Computed values

BGa3P4 (R3m) ([0001] axis strained by +2%, remaining dimensions unchanged) was studied in r2SCAN meta-GGA (remark: without LO-TO splitting), where its highest phonon wavenumber at q = 0 (without LO–TO splitting) equals 700 cm^-1.
Within r²SCAN+rVV10, MoSe2Te2V (P-6m2) (remark: without LO-TO splitting) is found to have a highest phonon wavenumber at q = 0 (without LO–TO splitting) of 337 cm^-1.
Al5AsSb4 (R3m) (+1% uniaxial deformation along [1-100]) was studied in HSE06 hybrid DFT (remark: without LO-TO splitting), where its highest phonon wavenumber at q = 0 (without LO–TO splitting) equals 362 cm^-1.
Co2CuNb (Fm-3m) (under biaxial strain of -0.75% in the (001) plane) was studied in PET-OMAD-S (machine-learned potential) (remark: without LO-TO splitting), where its highest phonon wavenumber at q = 0 (without LO–TO splitting) equals 241 cm^-1.
PdSbSr (P-6m2) ([1-100] axis strained by +3%, remaining dimensions unchanged) was studied in rev-vdW-DF2 (remark: without LO-TO splitting), where its highest phonon wavenumber at q = 0 (without LO–TO splitting) equals 171 cm^-1.
C3IN (P21/m) was studied in DFT-LDA (remark: without LO-TO splitting), where its highest phonon wavenumber at q = 0 (without LO–TO splitting) equals 2280 cm^-1.
Ge4PbS2SnTe4 (Cm) (under biaxial strain of -1.5% in the (001) plane) was studied in r2SCAN meta-GGA (remark: without LO-TO splitting), where its highest phonon wavenumber at q = 0 (without LO–TO splitting) equals 221 cm^-1.
NiAs-type niobium monosulfide (+3% biaxial strain in (10-10), no Poisson relaxation) was studied in MACE-MPA-0 (machine-learned potential) (remark: without LO-TO splitting), where its highest phonon wavenumber at q = 0 (without LO–TO splitting) equals 313 cm^-1.
orthorhombic barium indate (under biaxial strain of +1% in the (001) plane) was studied in r2SCAN meta-GGA (remark: without LO-TO splitting), where its highest phonon wavenumber at q = 0 (without LO–TO splitting) equals 635 cm^-1.
Bi2NaRbS4 (C2) was studied in r2SCAN meta-GGA (remark: without LO-TO splitting), where its highest phonon wavenumber at q = 0 (without LO–TO splitting) equals 284 cm^-1.
Within r2SCAN meta-GGA, BaIn2O4 (Fd-3m) (at 1.5 GPa) (remark: without LO-TO splitting) is found to have a highest phonon wavenumber at q = 0 (without LO–TO splitting) of 606 cm^-1.
Within MACE-MPA-0 (machine-learned potential), Au2LaPt3 (Cmmm) (remark: without LO-TO splitting) is found to have a highest phonon wavenumber at q = 0 (without LO–TO splitting) of 189 cm^-1.
Pb2SSnTe2 (P3m1) (+1.6% biaxial strain in (0001), no Poisson relaxation) was studied in DFT (PBEsol) (remark: without LO-TO splitting), where its highest phonon wavenumber at q = 0 (without LO–TO splitting) equals 168 cm^-1.
Within r2SCAN meta-GGA, AlAu6Pd (I4/mmm) (using the MgPdAu6 cell parameters) (remark: without LO-TO splitting) is found to have a highest phonon wavenumber at q = 0 (without LO–TO splitting) of 200 cm^-1.
CsRb2NbSe3Te (Cm) (+2% uniaxial strain along [010]) was studied in HSE06 hybrid DFT (remark: without LO-TO splitting), where its highest phonon wavenumber at q = 0 (without LO–TO splitting) equals 323 cm^-1.
C3Si2Zr (Imm2) (-1.5% uniaxial deformation along [010]) was studied in PET-OMAD-S (machine-learned potential) (remark: without LO-TO splitting), where its highest phonon wavenumber at q = 0 (without LO–TO splitting) equals 768 cm^-1.
niobium monoselenide (NbSe) (P-6m2) was studied in HSE06 hybrid DFT (remark: without LO-TO splitting), where its highest phonon wavenumber at q = 0 (without LO–TO splitting) equals 280 cm^-1.
Within HSE06 hybrid DFT, Ba2ScRuO6 (Fm-3m) (remark: not the ground state; without LO-TO splitting) is found to have a highest phonon wavenumber at q = 0 (without LO–TO splitting) of 781 cm^-1.
O8ScSi2Ta (I-4m2) was studied in DFT (PBEsol) (remark: without LO-TO splitting), where its highest phonon wavenumber at q = 0 (without LO–TO splitting) equals 1026 cm^-1.
CaF6InNa (P3) was studied in r2SCAN meta-GGA (remark: without LO-TO splitting), where its highest phonon wavenumber at q = 0 (without LO–TO splitting) equals 441 cm^-1.
ZrTiSe4 (P2/m) (-3% uniaxial strain along [010], other dimensions held) was studied in HSE06+D3(BJ) (remark: without LO-TO splitting), where its highest phonon wavenumber at q = 0 (without LO–TO splitting) equals 323 cm^-1.
CCuLa2Ni (P4/mmm) was studied in HSE06 hybrid DFT (remark: without LO-TO splitting), where its highest phonon wavenumber at q = 0 (without LO–TO splitting) equals 738 cm^-1.
Within SevenNet-l3i5+D3(BJ) (machine-learned potential), As2In7P5 (R3m) (remark: without LO-TO splitting) is found to have a highest phonon wavenumber at q = 0 (without LO–TO splitting) of 343 cm^-1.
Within DFT (PBEsol), BrF2Na (P63/mmc) (-0.5% uniaxial deformation along [0001]) (remark: without LO-TO splitting) is found to have a highest phonon wavenumber at q = 0 (without LO–TO splitting) of 522 cm^-1.
Within DFT (PBEsol), LaYV2O8 (I-4) (-2% biaxial strain in the (100) plane) (remark: without LO-TO splitting) is found to have a highest phonon wavenumber at q = 0 (without LO–TO splitting) of 845 cm^-1.
Within DFT-LDA, Ge2PbSi (C2/m) (remark: without LO-TO splitting) is found to have a highest phonon wavenumber at q = 0 (without LO–TO splitting) of 381 cm^-1.
Cd2MgTe3 (P3m1) was studied in DFT (PBEsol) (remark: without LO-TO splitting), where its highest phonon wavenumber at q = 0 (without LO–TO splitting) equals 270 cm^-1.
MgSn2Y (P4/mmm) was studied in HSE06 hybrid DFT (remark: without LO-TO splitting), where its highest phonon wavenumber at q = 0 (without LO–TO splitting) equals 208 cm^-1.
Within HSE06 hybrid DFT, Ru2WZn (Fm-3m) (at a pressure of 7.5 GPa) (remark: without LO-TO splitting) is found to have a highest phonon wavenumber at q = 0 (without LO–TO splitting) of 272 cm^-1.
Within r2SCAN meta-GGA, Al4HfZr3 (Cm) (remark: without LO-TO splitting) is found to have a highest phonon wavenumber at q = 0 (without LO–TO splitting) of 397 cm^-1.
CaLaIr (I4mm) was studied in DFT (PBEsol) (remark: without LO-TO splitting), where its highest phonon wavenumber at q = 0 (without LO–TO splitting) equals 199 cm^-1.
Al5P4Sb (R3m) was studied in r2SCAN meta-GGA (remark: without LO-TO splitting), where its highest phonon wavenumber at q = 0 (without LO–TO splitting) equals 467 cm^-1.